Computed values

We ran HSE06 on lithium substituting for zinc in Zn3MgSe4 (P-43m) (alloy with an ordered atomic arrangement) (remark: this charge state isn't settled) and found that its d_min(Li–Se), q = +1 is 2.37 Å, its off-centre displacement of the Li atom at charge +1 is 0.53 Å, its d_min(Li–Se), q = -1 is 2.49 Å and its off-centre displacement of the Li atom at charge -1 is 0.01 Å.